Within r2SCAN+rVV10, a free-standing (111) slab of polar orthorhombic (Pca21) Hf₀.₅Zr₀.₅O₂ with 5 cation layers (polar axis c, Hf and Zr in alternate planes, with 1 HF taken up on each face per 45 Å² cell) (remark: not checked against measurements) is found to have a mean bond length of F bound to 1 cation (at the polarization's positive face) of 1.97 Å, a mean Bader charge of F bound to 1 cation (at the polarization's positive face) of -0.74 e, a mean cation–O bond length for 2-coordinate O on the positively polarized surface of 2.07 angstrom, a ⟨q_Bader⟩ of O_2c at the positive polar surface of -1.31 e, a mean cation–O bond length for 3-coordinate O on the positively polarized surface of 2.12 angstrom and a ⟨q_Bader⟩ of O_3c at the positive polar surface of -1.32 e.
Within detailed balance with unit sticking on optB88-vdW//rev-vdW-DF2, SiClI₃ adsorbate on Ru/Si-terminated RuSi(110) in the CsCl structure (remark: the same calculation in rev-vdW-DF2 missed its lab check on binding energies; some starts fell apart, so it may be short-lived) is found to have a log10(kd/s⁻¹) for desorption at 200 °C of 4.7, a log10(kd/s⁻¹) for desorption at 300 °C of 6.8 and a log10(kd/s⁻¹) for desorption at 400 °C of 8.3.
an extra Al atom in amorphous MgAl2O4 (charge +3, mean over cells) was studied in r2SCAN meta-GGA (remark: a learned potential made the glass), where its Bader charge of Al at the transition state of migration equals 2.56 e, its M_tot (migration transition state) equals 0 Bohr magnetons, its closest-atom distance from Al in the transition-state configuration for migration equals 1.78 angstrom and its network deformation energy of the glass in the activated state of the diffusion hop equals 8.54 eV.
Within rev-vdW-DF2, a 5-layer stack of MoS2 in AbA BcB CaC BcB AbA stacking (sites lettered from the bottom, anions in capitals) (remark: not checked against measurements) is found to have a ⟨φ⟩_2 − ⟨φ⟩_1 (layer averages of the electrostatic potential at the atoms, numbered from the lowest layer) of -52.8 mV, a ⟨φ⟩_3 − ⟨φ⟩_2 (layer averages of the electrostatic potential at the atoms, numbered from the lowest layer) of -61.3 mV, a ⟨φ⟩_4 − ⟨φ⟩_3 (layer averages of the electrostatic potential at the atoms, numbered from the lowest layer) of 61.3 mV and a ⟨φ⟩_5 − ⟨φ⟩_4 (layer averages of the electrostatic potential at the atoms, numbered from the lowest layer) of 52.8 mV.
the reaction BH2Cl* → BH2* + Cl* on Cu(111) was studied in optB88-vdW//rev-vdW-DF2 (remark: not checked against measurements), where its energy change of the surface reaction, each species adsorbed on its own equals 0.09 eV.
Within r2SCAN+rVV10, SiMe2(NMe2)2 adsorbed on α-quartz SiO2(0001) with 9.7 geminal silanols per nm² (coverage 0.70 per nm², intact) is found to have a shortest donor-H-to-acceptor distance in O-H···N hydrogen bonds from the surface of 1.44 angstrom, a maximum change in Si–N bond length upon adsorption of 0.073 angstrom, a maximum change in C–N bond length upon adsorption of 0.025 angstrom and a maximum change in Si–C bond length upon adsorption of -0.017 angstrom.
interstitial F in amorphous In-Ga-Zn-O with an In:Ga:Zn atomic ratio of 1:3:2 (charge -1, as a fluoride ion, with F bonded to Zn at 2.04 Å, In at 2.22 Å, In at 2.23 Å) was studied in r2SCAN meta-GGA (remark: a learned potential made the glass), where its highest harmonic LVM wavenumber of the defect in a rigid host equals 394 1/cm and its QTAIM charge of that F atom equals -0.79 e.
Within ωB97M-V//ωB97X-D3(BJ), the gas-phase reaction Si(CH3)3(NHSi(CH3)3) + B(OH)(OSiH3)2 → Si(CH3)3(OB(OSiH3)2) + Si(CH3)3(NH2) (second reactant: a molecular model of boron's hydroxyl; surface modeled: silica) (remark: not checked against measurements) is found to have a ΔrH(298 K) of -45.1 kJ mol⁻¹, a ΔGr at 1 bar and 100 °C of -47.4 kJ mol⁻¹, a ΔGr at 1 bar and 200 °C of -47.8 kJ mol⁻¹, a ΔGr at 1 bar and 300 °C of -48.2 kJ mol⁻¹ and a ΔGr at 1 bar and 400 °C of -48.5 kJ mol⁻¹.
the surface dissociation step N₂(ad) → 2 N(ad) on molybdenum(110) was studied in harmonic transition-state theory on optB88-vdW//rev-vdW-DF2 (remark: the same calculation in rev-vdW-DF2 missed its lab check on barriers), where its log10 kf(200 °C) in s⁻¹ equals 7.9, its log10 kf(300 °C) in s⁻¹ equals 8.9, its log10 kf(400 °C) in s⁻¹ equals 9.6, its log10(k_rev/s⁻¹) at 300 °C, per site at unit coverages equals -9.3 and its log10 of the reactive sticking coefficient at 300 °C equals 0.0.
zinc-blende-type AlN alloyed with Sc at a cation fraction of 16.7% (stress-free, one quasi-random Al40Sc8N48 cell) was studied in DFT-LDA (remark: not checked against measurements), where its energy above the wurtzite phase equals 89.4 meV per formula unit.
A Zn atom (bonded to 4 O; 2.56 Å from the defect) at interstitial H (charge -1; as a hydroxyl; nearest metals Zn at 2.4 Å, In at 2.5 Å, Zn at 2.6 Å, In at 2.6 Å and Zn at 2.8 Å) in amorphous indium zinc oxide with an atomic In:Zn ratio of 1:3 was studied in LAK on r2SCAN geometries (remark: such values missed their lab check; a learned potential made the glass; metals trap two of the electrons, and in HSE06 such forms are almost never as stable as charge +1; includes a lasting rearrangement of the glass), where its ⁶⁷Zn quadrupole coupling constant (C_Q) equals 15.0 MHz.
yttrium-doped wurtzite GaN (16.7% of cation sites) ((0001) film at -1% biaxial strain, one quasi-random Ga40Y8N48 cell, uniform polarization reversal through the layered hexagonal structure) was studied in DFT-LDA, where its half the switched polarization along c equals 127.7 μC/cm2.